{"compound": "wurtzite Al0.75Sc0.25N with Y on 16.7% of the cation sites", "system": "(0001) film at +3% biaxial strain, one quasi-random Al28Sc12Y8N48 cell", "method": "DFT (PBEsol)", "remark": "the same calculation in HSE06 missed its lab check", "theoretical VBM–CBM gap (counting any defect levels) [eV]": 2.26}
{"compound": "low quartz (O2Si)", "system": "complex formed by hydrogen in an interstitial position and a germanium atom occupying a silicon lattice site, charge 0, spin 1/2, about C1 symmetry, nucleus: O with 2 Si at 1.61 to 1.62 Å, 2.79 Å from the atom with the most spin", "method": "r²SCAN on HSE06 geometries", "remark": "this charge is never the stable one", "¹⁷O NQCC [MHz]": -5.23, "integrated spin magnetization in the atom's Voronoi volume [electrons]": 0.084}
{"compound": "the reaction SiF2N(CH3)2* → SiFN(CH3)2* + F* on Ru/Si-terminated CsCl-type RuSi(110)", "method": "harmonic transition-state theory on rev-vdW-DF2", "remark": "this method missed its lab check on barriers", "lg(k_fwd/s⁻¹) at 200 °C": 3.7, "lg(k_fwd/s⁻¹) at 300 °C": 5.6, "lg(k_fwd/s⁻¹) at 400 °C": 6.8, "log10 of the reverse rate constant in s⁻¹ at 300 °C, per site at unit coverages": 11.6}
{"compound": "atomic H adsorbed on Si(111), with one OH on each top Si atom", "system": "coverage 0.87 per nm²", "method": "rev-vdW-DF2//r²SCAN+rVV10", "remark": "not checked against measurements; an idealized termination; a bond of the surface opens", "ΔE_ads (negative means binding) [eV]": -1.24, "adsorption energy with respect to 1/2 H2(g) [eV]": 1.19}
{"compound": "rock salt Al0.75Sc0.25N with Ga on 25% of the cation sites", "system": "stress-free, one quasi-random Al24Sc12Ga12N48 cell", "method": "HSE06 on r²SCAN+rVV10 geometries", "remark": "this method missed its lab check", "theoretical VBM–CBM gap (counting any defect levels) [eV]": 3.26}
{"compound": "HCOOH on bare alpha-MoO3(010)", "system": "intact molecule, surface coverage 0.77 nm^-2", "method": "rev-vdW-DF2//r²SCAN+rVV10", "ΔE_ads (negative means binding) [eV]": -0.35}
{"compound": "α-Al2O3", "system": "phosphorus atom occupying an oxygen lattice site, M_tot = 0 μ_B at q = +7, M_tot = 1 μ_B at q = +6", "method": "HISS", "remark": "it has rearranged away from the named sites; one charge is never the lowest (negative U); the same atoms are lower as another defect; an unsure charge correction; this method missed its lab check", "E(7+/6+) - E_VBM [eV]": 4.12, "E_CBM - E(7+/6+) [eV]": 5.32}
{"compound": "pair of neutral Be and Mn atoms in vacuum", "system": "for the lowest-energy unrestricted determinant found", "method": "scalar-relativistic r²SCAN", "net unpaired electron count at an internuclear distance of 0.35 Å": 1, "net unpaired electron count at an internuclear distance of 0.4 Å": 1, "net unpaired electron count at an internuclear distance of 0.45 Å": 1, "net unpaired electron count at an internuclear distance of 0.5 Å": 1, "net unpaired electron count at an internuclear distance of 0.6 Å": 1, "net unpaired electron count at an internuclear distance of 0.7 Å": 1}
{"compound": "wurtzite AlN containing 50 at.% lutetium relative to total cations", "system": "unstressed, one Al24Lu24N48 SQS, +P to −P along the lowest unconstrained path located, 48 f.u. switched", "method": "r²SCAN+rVV10", "transition-state cell volume normalised by the number of cation sites [Å^3]": 26.03, "(c/a)_TS": 1.406, "theoretical VBM–CBM gap (at the transition state) [eV]": 2.24}
{"compound": "pseudomorphic Cu on clean TiN(100)", "system": "2-monolayer film", "method": "r²SCAN+rVV10", "work function, φ [eV]": 4.01, "nearest-neighbor distance from the first layer to substrate N [Å]": 1.95, "first-layer Bader charge per atom [e]": 0.01, "size of the outermost atomic layer's Hirshfeld spin moment, per atom [μB]": 0.00, "d-band center of the topmost atomic layer (EF = 0) [eV]": -2.35}
{"compound": "interstitial O in amorphous In-Ga-Zn oxide (In:Ga:Zn = 4:1:1)", "system": "mean over sites", "method": "DD-PBE0", "remark": "a learned potential made the glass; not checked against measurements, and a related check on crystals missed", "E_CBM - E(0/2-) [eV]": 1.04, "E(0/2-) - E_VBM [eV]": 1.95}
{"compound": "amorphous phase of InGaZnO4 (3 K/ps quench)", "system": "O atom (bonded to 3 Ga at 1.87 to 1.93 Å), sample 8, generated by quenching, no defect introduced", "method": "r2SCAN meta-GGA", "remark": "such values missed their lab check; a learned potential made the glass", "C_Q (e²qQ/h) of ¹⁷O [MHz]": 4.74, "electric-field-gradient (EFG) asymmetry η": 0.25}